Simulation summary

HSE06 hybrid DFT predicts that monoclinic Ir1 Se1 Si1 (P21/c) (carriers: electrons) has an electron mass in HSE06, in the lightest direction of 0.43 mₑ, an electron mass in HSE06, in the heaviest direction of 0.88 mₑ, an assured density-of-states mass of the electrons in HSE06 of 1.32 mₑ, a complexity factor of the electrons in HSE06 of 3.9, an assured complexity factor of the electrons in HSE06 of 3.9 and a least vertical distance from the electrons' band to the next, near its edge, in HSE06 of 0.17 eV.